Simulation summary

We ran B3LYP-D4/C-PCM with 12 explicit outer waters on aqueous [Ag(C6H5N3)(H2O)3]⁺ (roughly tetrahedral, singlet, ligand bound by 1 ring N, protonated at ring N; ligand, in any protonation state: benzotriazole) and found that its mean bond length from Ag to the ligand's ring N is 2.226 Å, its mean bond length from Ag to water is 2.455 Å, its number of hydrogen bonds donated to the outer waters is 7 and its number of hydrogen bonds accepted from the outer waters is 5.